cubic Cs$_2$PbCl$_6$(110) grown on cubic Si(110), fit 2
functional: r2SCAN+rVV10
W$_{sep}$: 1.29 J/m²
shortest interatomic distance across the interface: 2.10 Å
interface dipole Δ: 1.03 eV

hexagonal Nd(0001) grown on orthorhombic TiSi(110), fit 3
functional: r2SCAN+rVV10
W$_{sep}$: 2.51 J/m²
shortest interatomic distance across the interface: 2.87 Å
junction contact potential: -0.826 eV

Pnma GeS(001) on P-4m2 InGaAs2(100) [zincblende (110)]
functional: r2SCAN+rVV10
W$_{sep}$: 0.434 J/m²
shortest interatomic distance across the interface: 2.49 Å
interface dipole Δ: -0.0141 eV

monoclinic AlNbO$_4$(110) grown on orthorhombic RuSb$_2$(010)
functional: r2SCAN+rVV10
W$_{sep}$: 0.566 J/m²
shortest interatomic distance across the interface: 2.93 Å
interface dipole Δ: 0.388 eV

monoclinic TaAs$_2$(100) grown on monoclinic Ba$_2$Bi$_2$O$_5$(10-1)
functional: r2SCAN+rVV10
remark: this method failed a lab check: work of separation
W$_{sep}$: 1.21 J/m²

tetragonal CuGaSe$_2$(110) grown on orthorhombic CaTiO$_3$(001)
functional: r2SCAN+rVV10
W$_{sep}$: 0.965 J/m²
shortest interatomic distance across the interface: 1.90 Å
interface dipole Δ: 1.31 eV

P4/nmm TaMoN(001) on I4/mcm TlInSe2(211)
functional: r2SCAN+rVV10
remark: this method failed a lab check: work of separation
W$_{sep}$: 0.986 J/m²

hexagonal Ti$_3$Se$_4$(10-10) grown on cubic AlAs(110)
functional: r2SCAN+rVV10
remark: this method failed a lab check: work of separation
W$_{sep}$: 0.963 J/m²

tetragonal CdZnTe$_2$(100) [zincblende (110)] grown on orthorhombic P(010)
functional: r2SCAN+rVV10
W$_{sep}$: 0.245 J/m²
shortest interatomic distance across the interface: 3.49 Å
interface dipole Δ: -0.113 eV

cubic Pb(110) grown on rhombohedral KYS$_2$(10-14)
functional: r2SCAN+rVV10
remark: this method failed a lab check: work of separation
W$_{sep}$: 0.391 J/m²

hexagonal AuSn(0001) grown on cubic Cu(111)
functional: r2SCAN+rVV10
W$_{sep}$: 2.60 J/m²
shortest interatomic distance across the interface: 2.54 Å
junction contact potential: -0.204 eV

cubic C(100) grown on rhombohedral CdCN$_2$(01-12)
functional: r2SCAN+rVV10
W$_{sep}$: 2.26 J/m²
shortest interatomic distance across the interface: 1.28 Å
interface dipole Δ: 0.270 eV